First-principles data

Task: estimate the r²SCAN result for an O atom (bonded to 2 Ga and 1 Zn; 3.15 Å from the defect) at an O vacancy holding two H (charge +2; as one H on metal and a hydroxyl; the missing O was bonded to 3 Ga; nearest metals Ga at 1.8 Å, Ga at 2.4 Å, Ga at 2.8 Å, Ga at 2.9 Å and Ga at 3.1 Å) in amorphous In-Ga-Zn oxide (In:Ga:Zn = 1:4:1) (remark: not checked against measurements; a learned potential made the glass; without the cell's charged background, about 0.2 eV higher per unit of positive charge; with the core hole its sign may differ).
Answer: initial-state O 1s binding-energy shift (relative to its element's mean in the defect-free film) -0.11 eV and initial-state O 1s binding-energy shift (relative to the same atom without the defect) -0.08 eV